formula, symmetry, system, method, remark, result
low quartz (silicon(IV) oxide), -, "F_O-Al_Si pair, charge -1, spin 1/2, about C1 symmetry, nucleus: O with 2 Si at 1.61 to 1.65 Å, 1.65 Å from the atom with the most spin", HSE06 hybrid DFT, this charge is never the stable one, isotropic hyperfine interaction with the oxygen-17 nucleus -83.1 MHz; anisotropic part b of the ¹⁷O hyperfine interaction (A∥ = a_iso + 2b) -16.9 MHz; electric quadrupole interaction constant eQV_zz/h of O-17 -4.50 MHz; asymmetry of the EFG tensor 0.50; net spin within the atom's Voronoi cell 0.107 electrons; PAW-sphere s spin population of the atom 0.009 electrons
monoclinic hafnium(IV) oxide, "P21/c, #14", "point defect W_i, charge +3, spin 1/2, about C1 symmetry, nucleus: O with 1 W at 2.08 Å and 3 Hf at 2.10 to 2.29 Å, 2.08 Å from the atom with the most spin", PBEsol on HSE06 geometries, -, isotropic hyperfine interaction with the oxygen-17 nucleus -2.94 MHz; anisotropic part b of the ¹⁷O hyperfine interaction (A∥ = a_iso + 2b) -4.85 MHz; electric quadrupole interaction constant eQV_zz/h of O-17 -3.29 MHz; net spin within the atom's Voronoi cell 0.036 electrons